| compound | space group | case | theory | result |
|---|---|---|---|---|
| rhombohedral Ge7S2Se5 | R-3m | - | MACE-MPA-0 (machine-learned potential) | formation energy per atom -0.21 eV/atom |
| PbGePBi | R3m | - | AM05 | calculated band gap Eg 0.00 eV |
| PdNi7Si4 | P-3m1 | at 5 GPa | PBE | average volume per atom 11.2 A^3/atom |
| HfZrSi2O8 | I-4 | - | HSE06 | calculated smallest valence-to-conduction band gap at the same k-point 6.255 eV |
| rhombohedral Mg3Al2S6 | R3 | - | PBEsol | effective mass of electrons 0.30 m0 |
| fcc LaH3 | - | +0.5% uniaxial strain parallel to [110] | MACE-MPA-0 (machine-learned potential) | strain energy 0.098 meV atom⁻¹; applied uniaxial stress (σ > 0 for tension) 0.580 GPa |
| orthorhombic HfTa3O8 | Immm | under 3 GPa pressure | optB88-vdW | density of electronic states g(E) within roughly 0.4 eV on either side of the Fermi level 0.420 states/eV per atom |
| monoclinic NiTi2P2O10 | P21/c | - | r²SCAN | magnetic moment 0.13 μ_B/atom |